Computed values

crystal; system; theory; result
Ge(100)-(2×1), with one H on each dimer atom; reaction GeH4 → GeH3* + H*, 1.28 nm² cell; r2SCAN+rVV10; "Ge-Ge distance at the transition state (a bond that the reaction forms) 3.68 Å; H-Ge distance at the transition state (a bond that the reaction forms) 1.90 Å; Ge-H distance at the transition state (a bond that the reaction breaks) 1.57 Å; lower bound on the transition state's imaginary frequency 94 cm-1"
2×1-reconstructed Si(001) with rebonded SB steps, otherwise H-terminated; reaction Ge2H6(g) → GeH3* + GeH3* (dissociative adsorption) at two neighbouring rebonded atoms at a step's foot (bare Ge and bare Ge), in-plane supercell area 4.73 nm²; r2SCAN+rVV10; "Ge-Ge distance at the transition state (a bond that the reaction forms, shorter of two) 2.81 Å; Ge-Ge distance at the transition state (a bond that the reaction forms, longer of two) 3.03 Å; Ge-Ge distance at the transition state (a bond that the reaction breaks) 2.57 Å; lower bound on the transition state's imaginary frequency 102 cm-1"